orthorhombic Ga₃Al₂P₃S₃ [Pmm2, No. 25] by r2SCAN (remark: signs depend on the cell's orientation) -> ions' part of the Pockels coefficient (r51) -0.19 pm/V, ions' part of the Pockels coefficient (r13) -0.24 pm/V, ions' part of the Pockels coefficient (r23) 0.47 pm/V, ions' part of the Pockels coefficient (r42) 0.51 pm/V, ions' part of the Pockels coefficient (r33) 0.08 pm/V